In4SSe (space group C2/m, no. 12), +2% (001) biaxial strain
functional: r2SCAN
remark: without LO-TO splitting
highest optical phonon frequency at Γ: 168 cm-1

Eu2PdCuP2 (space group P-6m2, no. 187), at the lattice parameters of Ca2PdCuP2
functional: r2SCAN
near-Fermi-level density of states (DOS, window half-width ≈ 0.2 eV): 1.729 states/eV per atom
spin polarisation near the Fermi level: 94.09 %
largest atomic spin magnetic moment: 6.756 Bohr magnetons

Sc2Ga3N5 (space group Imm2, no. 44)
functional: r2SCAN+SOC
ΔEf: -1.08 eV/atom

NaTlIn2Cl4 (space group P2/m, no. 10)
functional: r2SCAN
volume per atom: 30.3 Å^3/atom